formula, symmetry, case, functional, remark, classical energy barrier to three-dimensional migration (no ZPE) [eV], activation energy for three-dimensional migration including r2SCAN zero-point energy [eV]
tetragonal Al3Ti, I4/mmm, "interstitial Ar (Ar_i) diffusion, in its equilibrium configuration Ar kicks out a host Al atom and occupies its site", r2SCAN+rVV10 on rescaled r2SCAN geometries, "not checked against measurements; the lowest interstitial has a host atom off its site, which may take a high barrier to reach; in the undisturbed crystal it would dissolve less, bind to vacancies much more strongly and perhaps move faster; reaching this path from the most stable site may cost more", 1.88, 1.89
NiSi, Pnma, C migration by the interstitial mechanism, r2SCAN+rVV10 on rescaled r2SCAN geometries, "not checked against measurements; one hop wasn't confirmed by a DFT saddle, so a barrier may be higher; reaching this path from the most stable site may cost more", 1.13, 1.08